Calculated properties

Compound; Symmetry; Method; Remark; Result
GaKGeO₄; P31c; DFT-r2SCAN; -; "electron mass (in the ab plane) 0.41 m_e; electron mass (along c) 0.45 m_e"
CrIn₂CsCl₆; Pmn2₁; r2SCAN+U+rVV10; -; net moment 0.00 μB/atom
TbIrSi3; I4mm; DFT-r2SCAN; metallic, and in good metals electrons carry most of the heat; "bulk over shear modulus 2.10; longitudinal sound speed 5.19 km/s; transverse sound speed 2.80 km/s; mean sound speed 3.13 km/s; Debye temperature 361 K; minimum lattice thermal conductivity 0.91 W/(m K)"
PdNb₂Ti; F4̄3m; DFT-r2SCAN; -; "plasma frequency 3.39 eV; rms Fermi velocity 3.69 ×10⁵ m/s; resistivity times mean free path 16.6 ×10⁻¹⁶ Ω m²"
Rb₄P₂₁I; Cmcm; r2SCAN+rVV10; -; distance to the next valence band 0.00 eV
ErS2; P21/c; DFT-r2SCAN; -; volume 19.5 Å³/atom
C₁₀H₁₀CuN₄O₆; P2₁/c; r2SCAN+rVV10; -; energy of formation -0.38 eV/atom
Al₇Ag₂Zr₃; R3̄m; DFT-r2SCAN; -; "permittivity at 633 nm (ε1) 5.9; permittivity at 633 nm (ε2) 23"
ZnPtMgY; F4̄3m; DFT-r2SCAN; -; "plasma frequency 6.02 eV; rms Fermi velocity 7.32 ×10⁵ m/s; resistivity times mean free path 10.2 ×10⁻¹⁶ Ω m²"
TaLiO₂F₂; P2₁/c; DFT-r2SCAN; -; cohesive energy with spin-orbit coupling 5.99 eV/atom
La₄SbSe₂S; Imma; r2SCAN+rVV10; -; resistivity times mean free path along worst axis 28.2 ×10⁻¹⁶ Ω m²
Y4InSn3; Pmm2; DFT-r2SCAN; -; "elastic constant (C11) 118 GPa; elastic constant (C12) 61.5 GPa; elastic constant (C13) 24.0 GPa; elastic constant (C22) 111 GPa; elastic constant (C23) 31.8 GPa; elastic constant (C33) 151 GPa"
UCs₂As₂S₆; C2/m; r2SCAN+rVV10; -; volume 31.3 Å³/atom
TlAuPSe2S; C2/m; r2SCAN+rVV10 shifted to the HSE06 gap; -; "refractive index at 589 nm (at 43° from c) 3.03; refractive index at 589 nm (at 11° from a) 3.09; refractive index at 589 nm (along b) 3.15"
AgCaSr₂; P4mm; DFT-r2SCAN; -; "electrons per atom (filled shells, Ag 4d) 9.9; band centre from the Fermi level (filled shells, Ag 4d) -4.89 eV"
Zn₄CuPt₃La₂; P4̄m2; DFT-r2SCAN; -; "interband ε2 (3 eV) 11; interband ε2 (5 eV) 5.3"
CrKSe₂; R3̄m; DFT-r2SCAN; -; "energy above hull 0.0 meV/atom; cohesive energy 3.48 eV/atom; density 4.39 g/cm³"
Pd₂Co₃AgSe₈; R3m; DFT-r2SCAN; -; bulk modulus 95 GPa
Fe₂Sr₂OS₂F₂; I4/mmm; DFT-r2SCAN; -; "electrons per atom (filled shells, Fe 3d) 6.3; band centre from the valence band top (filled shells, Fe 3d) -3.08 eV; electrons per atom (filled shells, O 2p) 5.2; band centre from the valence band top (filled shells, O 2p) -5.58 eV; electrons per atom (filled shells, S 3p) 5.2; band centre from the valence band top (filled shells, S 3p) -3.25 eV"
MoAs₂; C2/m; DFT-r2SCAN; -; "absorption of a small sphere in water (400 to 700 nm) 6.7 μm²/μm³; absorption of a small sphere in water (700 to 1350 nm) 3.9 μm²/μm³"
Sc₈Te₃; C2/m; DFT-r2SCAN; -; "mean Bader charge (Sc) 0.69 e; mean Bader charge (Te) -1.80 e"
Zn₇MgBa₃; Cmcm; DFT-r2SCAN; -; "mean Bader charge (Ba) 1.17 e; mean Bader charge (Mg) 1.32 e; mean Bader charge (Zn) -0.69 e"
ThCs₄Se₄; C2/m; r2SCAN+rVV10; -; "mean Bader basin volume (Cs) 37.6 Å³; mean Bader basin volume (Th) 23.6 Å³; mean Bader basin volume (Se) 41.7 Å³"
NaGeAsO₅; C2/c; DFT-r2SCAN; -; r2SCAN gap without the coupling 2.66 eV